RbVO(P2O7) in P21/c, O vacancy, site 4e at 0.04 0.02 0.9, in the growth that favours it most by r2SCAN with HSE06 band edges (remark: further charges may be stable) → midgap formation energy 0.13 eV
m-hafnia, Mo in an interstitial position by DD-RSH-CAM (remark: further charges may be stable) → zero-phonon line (ZPL) for hole capture at q = +2 3.48 eV, reorganisation energy λ for hole capture by a centre of charge +2 1.31 eV, ⟨ħω⟩ (h⁺ capture, initial q = +2) 59 meV, classical hole capture barrier (q = +2) 0.90 eV, PL peak position for radiative hole capture by the +2 charge state 2.17 eV, spectral width of the emission at T = 300 K (h⁺ capture, initial q = +2) 0.72 eV